LiSrAs [Pnma] | r2SCAN | net magnetic moment μ: 0.0 Bohr magnetons per atom
Ga4O5 [#25] | r2SCAN | net magnetic moment μ: 0.0 Bohr magnetons per atom
NaCl-type ytterbium monoarsenide | r2SCAN | net magnetic moment μ: 0.0 Bohr magnetons per atom
CrTcCl6 [#146] | r2SCAN+U | net magnetic moment μ: 0.0 Bohr magnetons per atom
BiIn2Te2 [#164] | r2SCAN+rVV10 | net magnetic moment μ: 0.0 Bohr magnetons per atom
MgNiH3 [#221] | PBEsol | net magnetic moment μ: 0.0 Bohr magnetons per atom
KSrRuO4 [#63] | r2SCAN | net magnetic moment μ: 0.0 Bohr magnetons per atom
IrZnB [#43] | PBE | net magnetic moment μ: 0.0 Bohr magnetons per atom
NbMn2H7 [#9] | r2SCAN | net magnetic moment μ: 0.0 Bohr magnetons per atom
BaCu5CdP2 [#123] | r2SCAN | net magnetic moment μ: 0.0 Bohr magnetons per atom
RbMnAs [#129] | PBE | net magnetic moment μ: 0.0 Bohr magnetons per atom
rock-salt RbH [Fm-3m] | r2SCAN+rVV10 | net magnetic moment μ: 0.0 Bohr magnetons per atom
(N2H4)(As4S4) [#5] | r2SCAN+D4 | net magnetic moment μ: 0.0 Bohr magnetons per atom
Ni5Be3 [#123] | PBEsol | net magnetic moment μ: 0.0 Bohr magnetons per atom
ZnCo2O3 [#36] | r2SCAN+U | net magnetic moment μ: 0.0 Bohr magnetons per atom
H2SeCl2O4 [Cm] | r2SCAN+D4 | net magnetic moment μ: 0.0 Bohr magnetons per atom
VNiBe [#62] | r2SCAN | net magnetic moment μ: 0.0 Bohr magnetons per atom
ZnFe2Se4 [#82] | HSE06 | net magnetic moment μ: 0.0 Bohr magnetons per atom
Pb2Ni2F15 [#1] | r2SCAN | net magnetic moment μ: 0.0 Bohr magnetons per atom
ZnPH [Pmn21] | r2SCAN | net magnetic moment μ: 0.0 Bohr magnetons per atom
PbMgTi2O6 [R-3] | r2SCAN+rVV10 | net magnetic moment μ: 0.0 Bohr magnetons per atom
KNaLa2O4 [#51] | r2SCAN+rVV10 | net magnetic moment μ: 0.0 Bohr magnetons per atom
Mn2SbN3 [#38] | PBE | net magnetic moment μ: 0.4 Bohr magnetons per atom
ReOsSi4 [#8] | r2SCAN | net magnetic moment μ: 0.0 Bohr magnetons per atom